FrPbF3 [R3c] | r2SCAN | Fr-site V$_{zz}$ -0.33 ×10²¹ V/m² | electric field gradient asymmetry η at the francium nucleus 0.00 | Pb-site V$_{zz}$ -7.83 ×10²¹ V/m² | electric field gradient asymmetry η at the lead nucleus 0.00 | F-site V$_{zz}$ 4.71 ×10²¹ V/m² | electric field gradient asymmetry η at the fluorine nucleus 0.04
monoclinic C$_{10}$H$_{10}$N$_2$O$_2$ [P2$_1$/c] | r²SCAN+rVV10 | O-site V$_{zz}$ 14.8 ×10²¹ V/m² | electric field gradient asymmetry η at the oxygen nucleus 0.66 | magnitude of the O quadrupole coupling constant 9.17 MHz | highest O NQR frequency 2.57 MHz | N-site V$_{zz}$ -9.23 ×10²¹ V/m² | electric field gradient asymmetry η at the nitrogen nucleus 0.44
βII-lithium iron silicate | r²SCAN+U | Li-site V$_{zz}$ 0.038 ×10²¹ V/m² | electric field gradient asymmetry η at the lithium nucleus 0.85 | magnitude of the Li quadrupole coupling constant 0.037 MHz | highest Li NQR frequency 0.021 MHz | Fe-site V$_{zz}$ 13.5 ×10²¹ V/m² | electric field gradient asymmetry η at the iron nucleus 0.99
orthorhombic BaSr$_3$Ge$_2$ [Pmc2$_1$] | r2SCAN | Ba-site V$_{zz}$ 5.95 ×10²¹ V/m² | electric field gradient asymmetry η at the barium nucleus 0.37 | magnitude of the Ba quadrupole coupling constant 33.9 MHz | highest Ba NQR frequency 17.3 MHz
monoclinic Ni$_4$GeSi$_3$ [Pm] | r2SCAN | Ge-site V$_{zz}$ -5.27 ×10²¹ V/m² | electric field gradient asymmetry η at the germanium nucleus 0.89 | magnitude of the Ge quadrupole coupling constant 25.0 MHz | highest Ge NQR frequency 3.88 MHz
Sr3LaV4O12 [I4/m] | r²SCAN+U | La-site V$_{zz}$ 10.5 ×10²¹ V/m² | electric field gradient asymmetry η at the lanthanum nucleus 0.01 | magnitude of the La quadrupole coupling constant 52.5 MHz | highest La NQR frequency 11.3 MHz | V-site V$_{zz}$ 2.93 ×10²¹ V/m² | electric field gradient asymmetry η at the vanadium nucleus 0.74
hexagonal Nb$_2$Fe$_3$Ru [P6$_3$/mmc] | r2SCAN | Nb-site V$_{zz}$ 1.80 ×10²¹ V/m² | electric field gradient asymmetry η at the niobium nucleus 0.00 | magnitude of the Nb quadrupole coupling constant 14.0 MHz | highest Nb NQR frequency 2.33 MHz | Fe-site V$_{zz}$ 3.24 ×10²¹ V/m² | electric field gradient asymmetry η at the iron nucleus 0.88
orthorhombic perovskite terbium cobaltite | r²SCAN+U | Co-site V$_{zz}$ -1.31 ×10²¹ V/m² | electric field gradient asymmetry η at the cobalt nucleus 0.98 | magnitude of the Co quadrupole coupling constant 13.3 MHz | highest Co NQR frequency 2.55 MHz